Simulation summary

| Compound | Symmetry | System | Theory | Remark | on-site force constant of I along the softest direction [eV/Å²] | Middle eigenvalue of the on-site force-constant matrix of I [eV/Å²] | I self-force constant along the stiffest principal axis [eV/Å²] |
|---|---|---|---|---|---|---|---|
| diamond-cubic Ge | Fd-3m | I on Ge's site, charge +1 | DFT-PBEsol | rough, as its electronic state depends on the k-points; the host's gap nearly or wholly closes in this functional; the force constants are rough | 2.7 | 2.7 | 3.2 |